Computed values

According to r²SCAN+rVV10 shifted to the HSE06 gap, C₆H₂N₂S₂ (P-1) has a refractive index at long wavelengths of 2.01, an electronic permittivity of 4.05, a refractive index at 589 nm of 2.14, a birefringence at long wavelengths of 0.656, a birefringence at 589 nm of 0.886 and a Abbe number of 7.8.
According to r²SCAN+rVV10 shifted to the HSE06 gap, Cs2NaEuCl6 (Fm-3m) has a refractive index at long wavelengths of 1.67, an electronic permittivity of 2.78, a refractive index at 589 nm of 1.72, an onset of direct absorption at 1 per μm of 2.62 eV, a calculated onset above band gap of 0.09 eV and an onset of direct absorption at 10 per μm of 7.75 eV.
At the r²SCAN shifted to the HSE06 gap with spin–orbit coupling level, C₂MgO₆Pb (R-3) shows a refractive index at long wavelengths of 1.84, an electronic permittivity of 3.39, a refractive index at 589 nm of 1.88, a birefringence at long wavelengths of 0.189, a birefringence at 589 nm of 0.202 and a Abbe number of 32.
According to r²SCAN+rVV10 shifted to the HSE06 gap, ClI₂NbO (C2) has a refractive index at long wavelengths of 2.55, an electronic permittivity of 6.48, a refractive index at 589 nm of 3.20, a birefringence at long wavelengths of 0.225, a birefringence at 589 nm of 0.544 and an onset of direct absorption at 1 per μm of 2.01 eV.
According to r²SCAN+rVV10 shifted to the HSE06 gap, FrRb₃S₂ (P-4m2) has a refractive index at long wavelengths of 1.83, an electronic permittivity of 3.36, a refractive index at 589 nm of 1.92, a birefringence at long wavelengths of 0.003, a birefringence at 589 nm of 0.004 and an onset of direct absorption at 1 per μm of 3.23 eV.
At the r²SCAN+rVV10 shifted to the HSE06 gap level, Se₇Sr₅ (P-1) shows a refractive index at long wavelengths of 2.28, an electronic permittivity of 5.19, a refractive index at 589 nm of 2.48, a birefringence at long wavelengths of 0.453, a birefringence at 589 nm of 0.670 and an onset of direct absorption at 1 per μm of 2.62 eV.
According to r²SCAN shifted to the HSE06 gap, Li₂S₆UV₂ (C2/m) has a refractive index at long wavelengths of 3.07, an electronic permittivity of 9.44, a refractive index at 589 nm of 3.35, a birefringence at long wavelengths of 1.162, a birefringence at 589 nm of 1.723 and an onset of direct absorption at 1 per μm of 1.13 eV.
According to r²SCAN+U shifted to the HSE06 gap, MnO₆SbSn (C2/c) has a refractive index at long wavelengths of 2.14, an electronic permittivity of 4.57, a refractive index at 589 nm of 2.29, a birefringence at long wavelengths of 0.048, a birefringence at 589 nm of 0.052 and an onset of direct absorption at 1 per μm of 2.47 eV.
At the r²SCAN shifted to the HSE06 gap level, Cu₂RbS₄V (Ama2) shows a refractive index at long wavelengths of 2.44, an electronic permittivity of 5.94, a refractive index at 589 nm of 2.79, a birefringence at long wavelengths of 0.149, a birefringence at 589 nm of 0.227 and an onset of direct absorption at 1 per μm of 2.27 eV.
According to r²SCAN+rVV10 shifted to the HSE06 gap, CsS₄TlW (P2₁/m) has a refractive index at long wavelengths of 2.36, an electronic permittivity of 5.55, a refractive index at 589 nm of 2.55, a birefringence at long wavelengths of 0.136, a birefringence at 589 nm of 0.199 and a Abbe number of 7.6.
At the r²SCAN+rVV10 shifted to the HSE06 gap level, Tl₂(C₂H₂O₄)(C₂O₄) (P2₁/c) shows a refractive index at long wavelengths of 1.83, an electronic permittivity of 3.37, a refractive index at 589 nm of 1.87, a birefringence at long wavelengths of 0.139, a birefringence at 589 nm of 0.151 and a Abbe number of 29.
According to r²SCAN shifted to the HSE06 gap, O₁₂P₃SnTa (R3c) has a refractive index at long wavelengths of 1.66, an electronic permittivity of 2.75, a refractive index at 589 nm of 1.68, a birefringence at long wavelengths of 0.006, a birefringence at 589 nm of 0.007 and a Abbe number of 42.
According to r²SCAN+rVV10 shifted to the HSE06 gap, C₁₂H₈Br₂N₄Ni (Fdd2) has a refractive index at long wavelengths of 1.85, an electronic permittivity of 3.43, a refractive index at 589 nm of 1.91, a birefringence at long wavelengths of 0.310, a birefringence at 589 nm of 0.348 and a Abbe number of 19.
At the r²SCAN+rVV10 shifted to the HSE06 gap level, NaLiTl2I4 (P2/m) shows a refractive index at long wavelengths of 2.19, an electronic permittivity of 4.80, a refractive index at 589 nm of 2.31, a birefringence at long wavelengths of 0.109, a birefringence at 589 nm of 0.139 and a Abbe number of 14.
At the r²SCAN+rVV10 shifted to the HSE06 gap level, C₄H₆CoN₁₄ (P-1) shows a refractive index at long wavelengths of 1.81, an electronic permittivity of 3.26, a refractive index at 589 nm of 1.85, a birefringence at long wavelengths of 0.301, a birefringence at 589 nm of 0.341 and a Abbe number of 26.
According to r²SCAN+rVV10 shifted to the HSE06 gap, C₁₆H₁₄O₂ (P2₁) has a refractive index at long wavelengths of 1.82, an electronic permittivity of 3.29, a refractive index at 589 nm of 1.88, a birefringence at long wavelengths of 0.346, a birefringence at 589 nm of 0.423 and a Abbe number of 15.
At the r²SCAN shifted to the HSE06 gap level, AgCa₂LaS₄ (P2/m) shows a refractive index at long wavelengths of 2.33, an electronic permittivity of 5.42, a refractive index at 589 nm of 2.45, a birefringence at long wavelengths of 0.055, a birefringence at 589 nm of 0.064 and an onset of direct absorption at 1 per μm of 3.28 eV.
According to r²SCAN shifted to the HSE06 gap, GaCrS3 (Pnma) has a refractive index at long wavelengths of 2.51, an electronic permittivity of 6.30, a refractive index at 589 nm of 2.70, a birefringence at long wavelengths of 0.101, a birefringence at 589 nm of 0.130 and a Abbe number of 9.1.
At the r²SCAN+rVV10 shifted to the HSE06 gap level, Se₃Tl₂ (C2/c) shows a refractive index at long wavelengths of 3.66, an electronic permittivity of 13.4, a refractive index at 589 nm of 5.15, a birefringence at long wavelengths of 0.840, a birefringence at 589 nm of 2.797 and an onset of direct absorption at 1 per μm of 1.40 eV.
According to r²SCAN shifted to the HSE06 gap, BaGd₂O₄ (Pnma) has a refractive index at long wavelengths of 2.00, an electronic permittivity of 3.99, a refractive index at 589 nm of 2.03, a birefringence at long wavelengths of 0.030, a birefringence at 589 nm of 0.032 and a Abbe number of 39.
At the r²SCAN shifted to the HSE06 gap level, Li₂O₇Si₃ (Pbcm) shows a refractive index at long wavelengths of 1.52, an electronic permittivity of 2.31, a refractive index at 589 nm of 1.53, a birefringence at long wavelengths of 0.000, a birefringence at 589 nm of 0.000 and a Abbe number of 84.
At the r²SCAN shifted to the HSE06 gap level, Ir₂Na₂PtS₆ (C2/m) shows a refractive index at long wavelengths of 2.95, an electronic permittivity of 8.68, a refractive index at 589 nm of 3.81, a birefringence at long wavelengths of 0.671, a birefringence at 589 nm of 1.089 and an onset of direct absorption at 1 per μm of 1.97 eV.
At the r²SCAN+rVV10 shifted to the HSE06 gap level, NaOH·4H2O (P212121) shows a refractive index at long wavelengths of 1.44, an electronic permittivity of 2.07, a refractive index at 589 nm of 1.45, a birefringence at long wavelengths of 0.041, a birefringence at 589 nm of 0.042 and a Abbe number of 76.
At the r²SCAN shifted to the HSE06 gap level, KAuC2 (P4/mmm) shows a refractive index at long wavelengths of 2.01, an electronic permittivity of 4.06, a refractive index at 589 nm of 2.15, a birefringence at long wavelengths of 0.717, a birefringence at 589 nm of 0.925 and an onset of direct absorption at 1 per μm of 3.23 eV.
At the r²SCAN shifted to the HSE06 gap level, P₄Zn (P4₁2₁2) shows a refractive index at long wavelengths of 3.52, an electronic permittivity of 12.4, a refractive index at 589 nm of 3.95, a birefringence at long wavelengths of 0.078, a birefringence at 589 nm of 0.112 and an onset of direct absorption at 1 per μm of 1.59 eV.
According to r²SCAN shifted to the HSE06 gap, PdScF6 (P-1) has a refractive index at long wavelengths of 1.67, an electronic permittivity of 2.79, a refractive index at 589 nm of 1.71, a birefringence at long wavelengths of 0.070, a birefringence at 589 nm of 0.077 and a Abbe number of 18.
At the r²SCAN+rVV10 shifted to the HSE06 gap level, Br₈Cs₄K₃Na (R-3m) shows a refractive index at long wavelengths of 1.64, an electronic permittivity of 2.67, a refractive index at 589 nm of 1.66, a birefringence at long wavelengths of 0.007, a birefringence at 589 nm of 0.008 and a Abbe number of 37.
At the r²SCAN+U shifted to the HSE06 gap level, F₆InMoZn (P312) shows a refractive index at long wavelengths of 1.67, an electronic permittivity of 2.79, a refractive index at 589 nm of 1.71, a birefringence at long wavelengths of 0.023, a birefringence at 589 nm of 0.030 and a Abbe number of 20.
In experiments on CaMg5(CO3)(PO4)3(OH) (P-1), the refractive index is 1.586 (heneuite, at 589 nm, least principal value). According to r²SCAN+rVV10 shifted to the HSE06 gap, CaMg5(CO3)(PO4)3(OH) (P-1) has a refractive index at long wavelengths of 1.61, an electronic permittivity of 2.59, a refractive index at 589 nm of 1.62, a birefringence at long wavelengths of 0.037, a birefringence at 589 nm of 0.039 and a Abbe number of 82.
At the r²SCAN shifted to the HSE06 gap level, Ba2Mg2B2TeO10 (Cmce) shows a refractive index at long wavelengths of 1.78, an electronic permittivity of 3.17, a refractive index at 589 nm of 1.80, a birefringence at long wavelengths of 0.031, a birefringence at 589 nm of 0.033 and a Abbe number of 55.
At the r²SCAN+rVV10 shifted to the HSE06 gap level, KRb₂S₄W (I-4) shows a refractive index at long wavelengths of 2.07, an electronic permittivity of 4.28, a refractive index at 589 nm of 1.94, a birefringence at long wavelengths of 0.010, a birefringence at 589 nm of 0.229 and an onset of direct absorption at 1 per μm of 1.74 eV.
At the r²SCAN+U shifted to the HSE06 gap level, CeO₇RbTa₂ (P4/mmm) shows a refractive index at long wavelengths of 1.92, an electronic permittivity of 3.69, a refractive index at 589 nm of 1.96, a birefringence at long wavelengths of 0.050, a birefringence at 589 nm of 0.051 and a Abbe number of 35.